In the lab, MgTe (F-43m) shows a = 6.42 Å (zincblende). In the lab, MgTe (wurtzite, P63mc) shows a density of 3.85 g/cm³. We ran DFT (PBEsol) on magnesium telluride (MgTe) (#216) and found that its D_calc is 3.776 g/cm³, its average nearest-neighbour interatomic distance is 2.789 angstrom, its lattice parameter along the a axis is 6.441 angstrom and its smallest separation between any magnesium atom and another atom is 2.789 angstrom.
When ZrTiN2 (R-3m) is calculated with DFT (PBEsol), the D_calc is 6.562 g/cm³, the average nearest-neighbour interatomic distance is 2.171 angstrom, the lattice parameter along the a axis is 3.108 angstrom, the length of lattice vector c is 15.17 angstrom and the average Ti-site bond length (6 nearest neighbors) is 2.146 angstrom.
When InTl2Cl3 (#65) is calculated with DFT (PBEsol), the D_calc is 6.587 g/cm³, the average nearest-neighbour interatomic distance is 3.243 angstrom, the lattice parameter along the a axis is 5.313 angstrom, the cell length b is 15.93 angstrom, the length of lattice vector c is 3.752 angstrom and the average Cl-site bond length (8 nearest neighbors) is 3.252 angstrom.
When GeTiO4 (#109) is calculated with DFT (PBE), the D_calc is 4.976 g/cm³, the average nearest-neighbour interatomic distance is 1.920 angstrom, the lattice parameter along the a axis is 6.438 angstrom, the length of lattice vector c is 5.942 angstrom and the average Ti-site bond length (6 nearest neighbors) is 1.970 angstrom.